First-principles data

Formula  Functional  Remark  Thermodynamic threshold (T = 0 K) [eV]
gas-phase dissociative electron attachment e⁻ + Si(SiMe3)F2 → SiF2⁻ + SiMe3  r2SCAN-D4//ωB97X-D3(BJ)  not checked against measurements  1.06
appearance of O⁺ from gaseous IrO₃ under electron impact (co-products: IrO₂ + 2 e⁻)  PBE0-D3(BJ)//ωB97X-D3(BJ)  not checked against measurements; the double hybrid and the other functionals disagree  18.22
ionizing collision of an electron with a free GeF molecule yielding Ge + F⁺ + 2e  B2GP-PLYP-D3(BJ)//ωB97X-D3(BJ)  not checked against measurements; an atom's spin-orbit lowering may be too small  22.63
the gas-phase ion-pair formation e⁻ + AlH2Ph → AlH2⁺ + Ph⁻ + e⁻  B2GP-PLYP-D3(BJ)//ωB97X-D3(BJ)  not checked against measurements  10.01
appearance of F⁺ from gaseous SF₂ under electron impact (co-products: SF + 2 e⁻)  PBE0-D3(BJ)//ωB97X-D3(BJ)  not checked against measurements  21.17
gas-phase dissociative ionization e⁻ + SnH3(SiMe3) → SnH3⁺ + SiMe3 + 2 e⁻  PBE0-D3(BJ)//ωB97X-D3(BJ)  not checked against measurements  10.51
appearance of Cl⁺ from gaseous SeO₂Cl under electron impact (co-products: SeO₂ + 2 e⁻)  ωB97M-V//ωB97X-D3(BJ)  not checked against measurements  13.59
dissociative attachment process e + CHFI → H + CFI⁻ in the gas phase  B2GP-PLYP-D3(BJ)//ωB97X-D3(BJ)  not checked against measurements  1.76
gas-phase dissociative electron attachment e⁻ + Si(iPr)F3 → SiF3 + iPr⁻  B2GP-PLYP-D3(BJ)//ωB97X-D3(BJ)  not checked against measurements  4.28
gas-phase dissociative electron attachment e⁻ + SnMeCl2 → SnCl2 + CH3⁻  ωB97M-V//ωB97X-D3(BJ)  not checked against measurements  0.92
appearance of F⁺ from gaseous SnF₂Cl under electron impact (co-products: SnFCl + 2 e⁻)  PBE0-D3(BJ)//ωB97X-D3(BJ)  not checked against measurements  20.15
the gas-phase dissociative ionization e⁻ + TiF3Cl → TiF2Cl⁺ + F + 2 e⁻  ωB97M-V//ωB97X-D3(BJ)  not checked against measurements  14.83